DFT results

Formula; Case; Theory; Remark; Result
interfacial Si dangling bond with two Si and one Ge neighbours at HfO₂/SiO₂ on Si₀.₅Ge₀.₅(001) coherently strained to Si; 0.6 Å into the Si0.5Ge0.5 from interface 1, the upper (001) face of Si0.5Ge0.5 against SiO2; r2SCAN meta-GGA; "one site in one model; one charge is only metastable; the same calculation in HSE06 failed its lab check on Si and SiC"; ε(+1/0) − E_VBM, Si₀.₅Ge₀.₅ -0.36 eV
interstitial H near the interface of Si₀.₅Ge₀.₅ on Si(001) with the Si₀.₅Ge₀.₅ coherently strained; 7.4 Å into the Si0.5Ge0.5 from interface 1, bonded to 1 Ge + 1 Si at charge +1, bonded to 1 Si at charge -1; HSE06 hybrid DFT; "one site in one model; this method missed its lab check"; "ε(+1/-1) − E_VBM, Si₀.₅Ge₀.₅ 0.23 eV; (+1/-1) charge transition level below the CBM of Si₀.₅Ge₀.₅ 0.51 eV; energy of the +1/-1 charge transition level above the valence-band maximum of silicon 0.74 eV; depth of the (+1/-1) transition level below the Si conduction band edge 0.39 eV"
Ge•(Si₂Ge) dangling bond near the relaxed Si₀.₅Ge₀.₅(001)/SiO₂ boundary; 0.5 Å into the Si0.5Ge0.5 from interface 2; r2SCAN meta-GGA; "one site in one model; one charge is only metastable; the same calculation in HSE06 failed its lab check on Si and SiC"; "ε(+1/0) − E_VBM, Si₀.₅Ge₀.₅ -0.71 eV; ε(0/-1) − E_VBM, Si₀.₅Ge₀.₅ -0.09 eV"